Calculated properties

Within r2SCAN+rVV10, a shorted capacitor of polar (Pca21) HfO2 (001) between Ti-ended TiN(111) electrodes (8 cation planes thick, rock-salt TiN strained to fit the film, abrupt single-domain model, polarization counted from cubic fluorite, with 1/2 F added for each outermost cation at its top interface, polarized away from the top interface, planes counted from the interface that the polarization points away from) (remark: not checked against measurements) is found to have a LDOS at E_F (cation plane 7) of 0.017 per eV per cation and a LDOS at E_F (cation plane 8) of 0.28 per eV per cation.

Si-Si bond cleavage in Si(SiH₃)(OH)₂-SiH₃ (a cluster model of silicon) by F⁻ in aqueous solution (6 further explicit waters, etchant at 1 mol/L, associative path) was studied in ωB97M-V/C-PCM//B3LYP-D4 (remark: this method missed its lab check), where its Gibbs free energy of the product complex relative to the separated reactants at 25 °C equals -100.7 kJ mol⁻¹.